gaseous MoI5, name: molybdenum pentaiodide by ωB97M-V without VV10//ωB97X-D3(BJ) → dipole moment 2.10 D
hydroxylated β-Ga<sub>2</sub>O<sub>3</sub>(010) (initially 5.8 terminal and 5.8 bridging OH/nm²) with 11.6 OH/nm² replaced by F, reaction OH(surface) + 1/2 F2(g) → F(surface) + 1/2 O2(g) + 1/2 H2(g), 1.37 nm² supercell by RPBE//r2SCAN+rVV10 (remark: not checked against measurements; a rebuilt layer, which a real surface needn't reach) → mean energy change of the reaction on going from zero to this coverage -0.53 eV
monoclinic InGaZnO<sub>4</sub> (indium gallium zinc oxide) (P2/m, #10), native O interstitial adjacent to a Si substitutional on Ga (O<sub>i</sub>–Si<sub>Ga</sub>), ordered cations, ground-state configuration in each charge state by HSEsol (remark: the pair may not be bound; not checked against measurements) → E(+2/+1) - E<sub>VBM</sub> 0.27 eV, ∂(ε(+2/+1) − E<sub>VBM</sub>)/∂P -29 meV/GPa, pressure coefficient of E<sub>C</sub> − ε(+2/+1) 52 meV/GPa
one N atom replacing one O atom in amorphous In-Ga-Zn oxide (In:Ga:Zn atomic ratio 5:1:6), O site originally coordinated by Ga (1.82 Å), Zn (1.85 Å) and In (2.06 Å) by HSE06 (remark: a learned potential made the glass; not checked against measurements, and a related check on crystals missed; a single hole may be bound too weakly; one site in one model) → E<sub>CBM</sub> - E(+1/0) 0.35 eV, E<sub>CBM</sub> - E(0/-1) 0.56 eV, E(+1/0) - E<sub>VBM</sub> 1.62 eV, E(0/-1) - E<sub>VBM</sub> 1.42 eV